DFT results

Calculations on marcasite FeS2 (+1.5% biaxial strain in the (001) plane) with DFT (PBEsol) yield a lowest optical phonon at the zone centre (negative if imaginary) of 205.3 cm⁻¹, a mean lattice thermal conductivity at 300 K of 56.47 W/(m K) and a mean lattice thermal conductivity at 300 K with a single isotope of each element of 61.05 W/(m K). Experimentally, unstrained FeS2 (pyrite, Pa-3) has a thermal conductivity of 37.9 W/(m K) (273 K).
With SevenNet-l3i5+D3(BJ) (machine-learned potential), we obtain for ordered Mg0.75Zn0.25O (P3m1, #156) a volume of 12.0 Å³/atom.
With r2SCAN meta-GGA, we obtain for BeO (F-43m, #216) (at 4 GPa) a theoretical smallest direct gap of 8.682 eV. As measured, BeO (P63mc) at ambient pressure has a band gap of 10.5 eV (300 K, average over anisotropy).
Calculations on Cu2HgSnTe2Se2 (Fmm2, #42) with AM05 yield a density of states within about 0.4 eV of the Fermi level of 0.182 states/eV per atom and an energy of mixing from Cu2HgSnTe4 and Cu2HgSnSe4 in the I-42m structure of 15.51 meV/atom.
Calculations on ScSbO4 (I41/a) with HSE06 hybrid DFT (remark: without LO-TO splitting) yield a highest zone-center phonon of 769 cm-1.
With optB88-vdW, we obtain for HfSn2Te6 (R-3, #148) (at 2 GPa) a density of states within about 0.2 eV of the Fermi level of 0.772 states/eV per atom.
With DFT (PBEsol), we obtain for K2BeGeTe4 (I-4) (+3% biaxial strain in the (001) plane, other dimensions held) a theoretical band gap of 0.91 eV.
With MACE-MPA-0 (machine-learned potential), we obtain for CdPb5S2Se4 (P1, #1) a volume of 28.7 Å³/atom.
With DFT (PBEsol), we obtain for hexagonal MnCoGe (-3% uniaxial strain along [11-20]) (remark: without LO-TO splitting) a highest zone-center phonon of 320 cm-1.
Calculations on AgGaSnS4 (I-4, #82) with r2SCAN+SOC yield a volume of 24.3 Å³/atom.
Calculations on ordered CdSe0.25Te0.75 (Cmmm, #65) with DFT (PBEsol) yield a formation energy of -0.30 eV/atom.
Calculations on Pd2AgAu (P2/m, #10) with r2SCAN+rVV10 (remark: doubtful: it includes the strain energy of another functional's geometry) yield an energy of mixing from PdAg and PdAu in the R-3m structure of -19.35 meV/atom.
Calculations on Sc2TiN3 (Immm, #71) (on the lattice of Sc2ZrN3) with r2SCAN meta-GGA yield a mean distance to the nearest neighbour of 2.233 Å and a mean distance from the Ti site to its 6 nearest neighbours of 2.224 Å.
With HISS, we obtain for MoZr2TiN4 (Cmmm, #65) a theoretical band gap of 0.00 eV.
Calculations on ordered Mg0.4Cd0.6S0.2Se0.8 (R3m, #160) (+1.5% biaxial strain in the (0001) plane, other dimensions held) with DFT (PBEsol) (remark: doubtful) yield a mean electronic relative permittivity of 6.289 and a long-wavelength refractive index (mean over directions) of 2.508.
With HSE06 hybrid DFT, we obtain for ZrW3Ge2 (I4mm, #107) (remark: doubtful: it includes the strain energy of another functional's geometry) a formation energy of -0.04 eV/atom.
With PET-OMAD-S (machine-learned potential), we obtain for Sr2HfS4 (Pbam, #55) (+1% uniaxial strain along [010]) a volume of 24.2 Å³/atom.
With DFT (PBEsol), we obtain for AlInGa2Sb3As (Cm) a volume of 28.5 Å³/atom.
Calculations on SrLaZn2Si2 (P-3m1) with DFT (PBEsol) yield a formation energy of -0.56 eV/atom.
Calculations on Rh7In (Fm-3m, #225) with LDA (VWN) yield a theoretical band gap of 0.00 eV.
Calculations on Ga2BAs3 (I-4m2) (+3% biaxial strain in the (001) plane) with r2SCAN meta-GGA yield a lattice constant a of 3.887 Å, a lattice constant c of 16.11 Å, a density of 5.117 g/cm³, a mean distance to the nearest neighbour of 2.332 Å, a shortest distance from B to its first shell of neighbours of 2.241 Å and a longest distance from B to its first shell of neighbours of 2.241 Å.
Calculations on Cu3S2 (R32, #155) (on the lattice of Pd3S2) with DFT (PBEsol) yield a density of states within about 0.2 eV of the Fermi level of 1.063 states/eV per atom.
With OFR2, we obtain for LaCo2PtAl2 (Cccm, #66) a volume of 16.0 Å³/atom.
Calculations on Sr2GeO4 (I4/mmm, #139) (+1% biaxial strain in the (001) plane) with TASK yield a theoretical smallest direct gap of 4.665 eV.